According to r²SCAN, oxygen vacancy (V_O) in amorphous indium gallium zinc oxide with In:Ga:Zn = 2:1:2 (161-atom sample no. 6, Fermi level at the conduction band minimum, against ½O2) (remark: a learned potential made the glass; not checked against measurements) has a ΔEf of the most stable configuration among the sites, q = +2 of 1.39 eV and a ΔEf of the most stable configuration among the sites, q = 0 of 2.59 eV.

At the r2SCAN+rVV10 level, the etch step (*O)2SiF2 + CF4(g) → (*O)SiF3 + *OCF3 (CF4 breaking the Si-O back bond) on α-quartz SiO2(0001) with 9.7 F per nm² (1.44 nm² cell) shows a Δμz per cell (TS − initial surface, z pointing out of the surface) of 0.78 e Å and a μ⊥(products adsorbed) − μ⊥(initial surface) per cell, positive toward the vacuum of -0.05 e Å.

At the rev-vdW-DF2 level, the elementary step SiH2Br* + * → SiHBr* + H* on C54-TiSi2(111) with Si termination shows a length of the breaking Si-H bond in the transition state of 2.34 Å, a rigid-slab imaginary frequency at the first-order saddle point, given as a positive number of 90 cm^-1, a q_Bader(ads) at the TS of -0.75 e and a ΔZPE‡ (forward) of -0.05 eV.

According to scalar-relativistic CCSD(T), the ruthenium–barium neutral-atom pair in isolation (lowest electronic state found, relative to the separate atoms) (remark: not checked against measurements; less sure, as one determinant describes the pair poorly) has an interaction energy at a separation of 0.8 Å of 671.5 eV.

According to ωB97X-D3(BJ), gaseous MoOCl(NH2)⁺ (doublet, cation of: amidochlorooxomolybdenum) has a Hirshfeld atomic spin population of chlorine of 0.04 and a Hirshfeld spin population ρs(amido) of 0.00.

According to r2SCAN + a Boltzmann-Landauer line model, a polycrystalline fcc Ir interconnect with a 2 nm non-conducting liner (trench twice as deep as wide, 295 K, diffuse walls, grains as long as the conductor is wide) (remark: not checked against measurements; some of the line model's inputs missed their lab checks; the functionals differ widely on the bulk resistivity) has a resistance per unit length for a 10 nm wide trench of 1740 Ω/μm, a resistance per unit length for a 15 nm wide trench of 403 Ω/μm, a resistance per unit length for a 20 nm wide trench of 164 Ω/μm and a resistance per unit length for a 50 nm wide trench of 14.4 Ω/μm.

According to a mean-field microkinetic model on r2SCAN+rVV10//rev-vdW-DF2 (worse than guessing on published processes), thermal ALD of NiSi2 on Si-terminated NiSi2(111) using Ni(Me-amd)2 followed by SiH4 and then H2 (doses: 10 Pa for 2 s then 100 Pa for 10 s then 100 Pa for 10 s, with 5 s purges, Me-amd: N,N'-dimethylacetamidinate) (remark: this model missed its lab check; growth from the precursor alone may be false; the precursor already loosens a ligand as it lands; the model has no sink for the precursor's carbon, so any that stays limits growth; saturation is unsure, as dense layers rebuild the surface; no growth of NiSi2, with solid C favoured; that may be false, as this functional puts deposition too far uphill; not yet steady) has a net Ni deposition per ALD cycle at 200 °C of 0.021 atoms/nm² and a net Si deposition per ALD cycle at 200 °C of 0.010 atoms/nm².

According to r2SCAN + Boltzmann transport, CsCl-type IrAl with its (110) face coated by a thin layer of melt-quenched Si3N4 (layer of 47 atoms per nm², mean of 2 samples, 101 Å² surface cell) (remark: this method missed its lab check on pure metals; a learned potential made the layer; a wider cell would probably scatter more) has a diffusivity of surface scattering, 1 - p (0 if perfectly specular) of 0.467, a thickness-normalized surface resistivity contribution, Δρ·t per surface, thick film, current-direction average of 20.29 μΩ cm nm, a dρ/d(1/t) per surface in the thick-film limit, J ∥ [001] of 14.40 μΩ cm nm and a dρ/d(1/t) per surface in the thick-film limit, J ∥ [1-10] of 25.98 μΩ cm nm.

According to PBEsol on HSE06 geometries, interstitial H (charge -1; 0.7 Å into the Si from the interface; nearest its centre are H at 0.0 Å, Si at 1.6 Å and Si at 2.7 Å) in a stack of (001)Si/Si4O5N2 structure (remark: atoms' shifts narrowly missed their lab check; one small model of the interface) has a defect-induced initial-state Si 2p binding-energy shift for one atom 3.6 Å from the defect center (lower-valued of 2 site types at that distance) of -0.28 eV, a defect-induced initial-state Si 2p binding-energy shift for one atom 3.6 Å from the defect center (higher-valued of 2 site types at that distance) of -0.20 eV, an initial-state Si 2p binding energy shift due to the defect, for a single atom 3.8 Å from the defect centre of -0.31 eV and an initial-state N 1s binding energy shift due to the defect, for a single atom 3.9 Å from the defect centre of -0.23 eV.

According to r2SCAN+rVV10, a free-standing (111) slab of polar orthorhombic (Pca21) ZrO2 with 5 cation layers (polar axis c, with 3 HCl taken up on each face per 46 Å² cell) (remark: not checked against measurements; it may have no barrier to the lower form; only metastable) has an average cation–H2O bond length for 1-fold coordinated H2O on the positive polar surface of 2.30 Å and an average QTAIM charge of H2O with 1 cation neighbor at the surface with positive polarization charge of 0.01 e.

According to HISS, interstitial H near the interface of Si3N4 on the polar faces of Al0.25Ga0.75N (1.4 Å into the amorphous Si3N4 from interface 1, the metal face, (0001), of Al0.25Ga0.75N against Si3N4, bonded to 1 N at charge +1, bonded to 1 Si at charge -1) (remark: one site in one model; shallow levels aren't counted; the defect moves or rebonds away from this site) has an equilibrium trap charge state with the Fermi level at Ev of Al0.25Ga0.75N of 1 e and a stable charge state at the CBM of Al0.25Ga0.75N of -1 e.

At the CCSD(T)//ωB97X-D3(BJ) level, gaseous GeS2 (name: germanium disulfide) shows a vertical IE of 10.02 eV.

According to r2SCAN+rVV10, Mn_2 on TiN(111) with the next N plane completely substituted by NH groups (lowest form found, unreacted with the surface) (remark: this method missed its lab check; an idealized termination) has a per-atom dissociation energy of the supported cluster into isolated adatoms of 0.08 eV, a ΔE for detaching one adatom to infinite separation on the surface of 0.17 eV and a per-atom atomisation energy of the adsorbed cluster into gas-phase atoms, leaving the clean slab of 2.37 eV.

At the rev-vdW-DF2 level, SiBr2I2* → SiBr2I* + I* on the Si-terminated NbSi2(10-12) surface (remark: this method missed its lab check) shows an Ea from the adsorbed reactant of 0.00 eV and a transition-state level on the energy profile, with the gas-phase reactant as zero of -0.78 eV.

At the transition-state theory on r2SCAN+rVV10 level, the reaction SiH4(g) + Cl* → SiH3* + HCl(g) (exchange with a surface group; the two bonds swap partners) at a surface Si atom on Cl-covered Si(110) (1.25 nm² cell) (remark: not checked against measurements; includes the strain of a crowded layer) shows a log10 of the rate in s⁻¹ per unoccupied site for gas-phase reactant at 1 Torr crossing the barrier at 400 °C of -23.6, a log10 of the rate in s⁻¹ per unoccupied site for gas-phase reactant at 1 Torr crossing the barrier at 600 °C of -17.5, a log10 of the rate in s⁻¹ per unoccupied site for gas-phase reactant at 1 Torr crossing the barrier at 800 °C of -13.7 and a log10 of the rate in s⁻¹ per unoccupied site for gas-phase reactant at 1 Torr crossing the barrier at 1000 °C of -11.0.

According to PBEsol on r2SCAN geometries, slip by [010] on (101) in PtSi [Pnma] (between atomic planes 1.53 Å apart, axes b < a < c) (remark: not checked against measurements) has a γ_usf, relaxed parallel as well as perpendicular to the slip plane of 689 mJ/m².

According to LAK on r2SCAN geometries, an O atom (bonded to 1 In and 3 Zn at 1.93 to 2.07 Å) in amorphous indium zinc oxide with an atomic In:Zn ratio of 2:1 (defect-free, quenched sample 2) (remark: such values missed their lab check; a learned potential made the glass) has a ¹⁷O QCC (C_Q) of 2.48 MHz.

According to rev-vdW-DF2, scission of CH2C(CH2)NC(CH3)NC(CH2)CH2* into CH2C(CH)NC(CH3)NC(CH2)CH2* and H* on the (100) face of the δ phase of Ni2Si terminated by Ni (axes b < a < c) has a length of the breaking C-H bond in the transition state of 1.93 Å, a rigid-slab imaginary frequency at the first-order saddle point, given as a positive number of 451 cm^-1, a q_Bader(ads) at the TS of -1.41 e and a ΔZPE‡ (forward) of -0.15 eV.

At the GGA-PBEsol level, a single Ag adatom on monolayer MoS2 (remark: the same calculation in r2SCAN+rVV10 missed its lab check on barriers) shows an Ed (hopping, easiest direction) of 0.075 eV.

According to r²SCAN, the asymmetric 40.5° grain boundary (5 -14 3)/(-5 -13 6) (Σ23) in L12 Al3Sc has a maximum interstitial hole radius, hole centre to nearest atom centre of 2.35 Å.

According to GGA-PBEsol, the band of the scissor of SiH2 bonded to Ge and Si (one mode per cell) at the reacting site after the step Si2H6(g) → Si2H5* + H* (at two bonded surface atoms (bare Ge and bare Ge)) on Ge(110) with adsorbed H covering the rest of the surface (1.4 nm² cell) (remark: not checked against measurements; the product may have lower forms) has an infrared intensity I⊥ (per cell, field perpendicular to the surface plane) of 6.3 km/mol.

At the r2SCAN + spin-orbit coupling level, antiperovskite Sc3InC [Pm-3m] (r2SCAN structure) (remark: its Fermi surface is small, so slight doping could change this greatly) shows a mean Fermi velocity vF of 2.48 ×10⁵ m/s.

At the HSE06 on r2SCAN geometries level, an O atom (neighbours Ga at 1.98 Å (which has 4 O), In at 2.10 Å (5 O), Zn at 2.14 Å (4 O), In at 2.18 Å (5 O); 2.45 Å from the defect) at interstitial H (charge -1; as H on metal; nearest metals Zn at 1.7 Å, Ga at 1.8 Å, Zn at 2.7 Å, Ga at 2.9 Å and Zn at 3.0 Å) in amorphous InGaZnO4 (remark: such values missed their lab check; a learned potential made the glass; usually not the lowest form at this charge) shows a ¹⁷O QCC (C_Q) of 3.24 MHz and a ηQ of 0.46.

At the r2SCAN+rVV10 level, the band of the O-H stretch of hydrogen-bonded OH bonded to two Hf (the higher in wavenumber of 2 such; one mode per cell) at the reacting site after the step O-H* + Hf(OMe)4 → O-Hf(OMe)3* + MeOH on hydroxylated monoclinic HfO2(-111), with 2.3 terminal OH and 2.3 bridging OH per nm² (1.3 nm² cell) (remark: such values missed their lab check in r2SCAN+rVV10; the product may have lower forms; rough for a hydrogen-bonded group) shows an anharmonic frequency (Morse estimate) of 3244 cm^-1.